{"formula": "Al7PSb6", "sg": "I-4m2", "xc": "SevenNet-0 (machine-learned potential)", "c44 [GPa]": 22.74, "Hill-averaged Poisson ratio": 0.337, "empirically estimated Vickers hardness [GPa]": 2.998, "longitudinal sound velocity vl (polycrystalline) [km/s]": 4.521, "polycrystalline transverse sound velocity [km/s]": 2.244, "Debye temperature from elastic constants [K]": 245.2}
{"formula": "AgZn2InS4", "sg": "I-42m", "xc": "SevenNet-0 (machine-learned potential)", "c44 [GPa]": 27.90, "Hill-averaged Poisson ratio": 0.346, "longitudinal sound velocity vl (polycrystalline) [km/s]": 4.439, "polycrystalline transverse sound velocity [km/s]": 2.156, "Debye temperature from elastic constants [K]": 255.0}
{"formula": "MgLu2Zn", "sg": "Fm-3m", "xc": "HSE06", "c44 [GPa]": 52.99, "Hill-averaged Poisson ratio": 0.235, "longitudinal sound velocity vl (polycrystalline) [km/s]": 3.603, "polycrystalline transverse sound velocity [km/s]": 2.121, "Debye temperature from elastic constants [K]": 243.6}
{"formula": "MgZn7S6Se2", "sg": "P3m1", "xc": "PET-OMAD-S (machine-learned potential)", "c44 [GPa]": 23.66, "Hill-averaged Poisson ratio": 0.317, "longitudinal sound velocity vl (polycrystalline) [km/s]": 5.058, "polycrystalline transverse sound velocity [km/s]": 2.616, "Debye temperature from elastic constants [K]": 319.1}
{"formula": "Pb4CdTe5", "sg": "I4/m", "xc": "GFN1-xTB (tight binding)", "c44 [GPa]": 12.36, "Hill-averaged Poisson ratio": 0.312}
{"formula": "BaInSiF", "sg": "P4/nmm", "xc": "PET-MAD-S 1.6 (machine-learned potential)", "c44 [GPa]": 23.73, "Hill-averaged Poisson ratio": 0.281, "longitudinal sound velocity vl (polycrystalline) [km/s]": 3.759, "polycrystalline transverse sound velocity [km/s]": 2.073, "Debye temperature from elastic constants [K]": 238.4}
{"formula": "TaMoSi3C5", "sg": "R3m", "xc": "PET-OMat-S (machine-learned potential)", "c44 [GPa]": 50.42, "Hill-averaged Poisson ratio": 0.314, "longitudinal sound velocity vl (polycrystalline) [km/s]": 7.156, "polycrystalline transverse sound velocity [km/s]": 3.725, "Debye temperature from elastic constants [K]": 546.5}
{"formula": "LiHfIrGe", "sg": "F-43m", "xc": "LDA", "c44 [GPa]": 113.9, "Hill-averaged Poisson ratio": 0.307, "longitudinal sound velocity vl (polycrystalline) [km/s]": 4.685, "polycrystalline transverse sound velocity [km/s]": 2.472, "Debye temperature from elastic constants [K]": 337.4}